We ran vdW-DF-cx on ScTi5Ru2Al4 (I4mm) (remark: doubtful: it includes the strain energy of another functional's geometry) and found that its formation energy referenced to the P4/mmm phases of Sc3RuAl2 and Ti3RuAl2 is 15.47 meV atom⁻¹.